the transition state of the gas-phase protolysis MoO(CH3O)3Cl + CH3OH → MoO(CH3O)4 + HCl, singlet path
functional: ωB97X-D3(BJ)
distance between the H and Cl atoms of the bond being made: 1.41 angstrom
BO_Mayer(H–Cl) of the forming bond: 0.72

the transition state of the gas-phase protolysis Hf(OH)3Cl + H2O → Hf(OH)4 + HCl, singlet path
functional: ωB97X-D3(BJ)
distance between the H and Cl atoms of the bond being made: 1.39 angstrom
BO_Mayer(H–Cl) of the forming bond: 0.73

the transition state of the gas-phase protolysis SiHCl2OH + H2O → SiHCl(OH)2 + HCl, singlet path
functional: ωB97X-D3(BJ)
distance between the H and Cl atoms of the bond being made: 1.85 angstrom
BO_Mayer(H–Cl) of the forming bond: 0.27

saddle point for the gas-phase ZrCl₄ + CH₃CH₂OH → Zr(CH₃CH₂O)Cl₃ + HCl protonolysis reaction, S = 0 pathway
functional: ωB97X-D3(BJ)
distance between the H and Cl atoms of the bond being made: 1.42 angstrom
BO_Mayer(H–Cl) of the forming bond: 0.69